First-principles data

| compound | space group | case | method | remark | result |
|---|---|---|---|---|---|
| PdAuTeO6 | C2/c, no. 15 | - | r2SCAN meta-GGA | - | rms vibrational amplitude of palladium along a single axis at T = 0 K 0.030 Å; rms vibrational amplitude of gold along a single axis at T = 0 K 0.030 Å; rms vibrational amplitude of tellurium along a single axis at T = 0 K 0.029 Å; rms vibrational amplitude of oxygen along a single axis at T = 0 K 0.055 Å |
| Ca(SCN)2 | C2/c | - | r2SCAN meta-GGA | - | highest lattice vibrational frequency 2127 cm^-1; frequency of the highest longitudinal optical (LO) mode at the Γ point 2127 cm^-1; mean vibrational frequency 468 cm^-1; Debye temperature from the mean phonon frequency 898 K; largest gap in the phonon spectrum 1246 cm^-1; vibrational zero-point energy 87.1 meV atom⁻¹ |
| ZnInAsSe | R3m, no. 160 | - | r2SCAN+rVV10 and r2SCAN | - | effective LO phonon energy ħω_LO 28 meV |
| SrYCuTe2Se | Cmcm | holes | HSE06 + spin-orbit coupling | - | Seebeck coefficient α for a doping density of 1e+18/cm³ at 600 K 528 μV/K; Seebeck coefficient α for a doping density of 1e+19/cm³ at 600 K 336 μV/K; Seebeck coefficient α for a doping density of 1e+20/cm³ at 600 K 173 μV/K; Seebeck coefficient α for a doping density of 1e+21/cm³ at 600 K 53 μV/K |
| D023 HfAl3 | I4/mmm, no. 139 | - | r2SCAN + spin-orbit coupling | The undoped crystal's own electrons and holes change the coefficient by 10 μV/K or more up to 10²¹ per cm³ at 300 K, up to 10²¹ at 600 K and up to 10²¹ at 900 K, and the second set's often at heavier doping and lower temperature too. Those values, of which some even have their sign reversed, hang on the overlap, and on giving electrons and holes the same relaxation time | σ/τ (undoped, 300 K) 430 ×10¹⁸ per Ω m s; σ/τ (undoped, 600 K) 430 ×10¹⁸ per Ω m s; σ/τ (undoped, 900 K) 430 ×10¹⁸ per Ω m s |
| Lu5Y3O12 | I212121, no. 24 | - | r2SCAN meta-GGA | signs depend on the cell's orientation | piezoelectric tensor component e14 0.01 C/m2; piezoelectric tensor component e25 0.01 C/m2; piezoelectric tensor component e36 0.02 C/m2 |
| CaLaAl3O7 | P21, no. 4 | free carriers (electrons) | HSE06 + spin-orbit coupling | - | Seebeck coefficient α for a doping density of 1e+18/cm³ at 600 K -497 μV/K; Seebeck coefficient α for a doping density of 1e+19/cm³ at 600 K -301 μV/K; Seebeck coefficient α for a doping density of 1e+20/cm³ at 600 K -124 μV/K |
| SrAl2S4 | Fddd, no. 70 | - | r2SCAN meta-GGA | - | clamped-ion dielectric permittivity ε(∞) 4.26; lattice contribution to the static dielectric constant 3.63; index of refraction (n) 2.06; birefringence 0.109; reflectivity below the band gap 0.121; electronic polarisability 20.5 Å³ per formula unit |